Simulation summary

With r²SCAN+rVV10, we obtain for the reaction F* + SiMe3* → SiMe3F (ligand's removal by a reducing agent's fragment; following SiMe3F → SiMe3* + F*; the grafted Si is bonded to one Ir of the surface) on unpassivated Ir(111) surface (1.02 nm² cell) a zero-point correction to the activation barrier of -0.01 eV.